DFT results

- Na3BiO(OH)4·2H2O (P-1): r2SCAN+rVV10 elastic constant C$_{24}$ -0.5 GPa, elastic constant C$_{25}$ 0.2 GPa, elastic constant C$_{26}$ 4.4 GPa, elastic constant C$_{34}$ -2.4 GPa, elastic constant C$_{35}$ -3.0 GPa, elastic constant C$_{36}$ 2.6 GPa
- BaNi4P2 (R-3m): r2SCAN elastic constant C$_{11}$ 203 GPa, elastic constant C$_{12}$ 117 GPa, elastic constant C$_{13}$ 66.9 GPa, elastic constant C$_{33}$ 192 GPa, elastic constant C$_{44}$ 48.1 GPa, elastic constant C$_{14}$ 42.2 GPa
- Hf2NiSi (P21/m): r2SCAN elastic constant C$_{44}$ 117 GPa, elastic constant C$_{55}$ 83.7 GPa, elastic constant C$_{66}$ 105 GPa, elastic constant C$_{15}$ -2.3 GPa, elastic constant C$_{25}$ 12.5 GPa, elastic constant C$_{35}$ -21.7 GPa
- Fe$_6$O$_7$F$_5$ (C2): r2SCAN+U elastic constant C$_{44}$ 53.8 GPa, elastic constant C$_{55}$ 65.7 GPa, elastic constant C$_{66}$ 48.3 GPa, elastic constant C$_{15}$ 42.9 GPa, elastic constant C$_{25}$ 41.4 GPa, elastic constant C$_{35}$ 43.4 GPa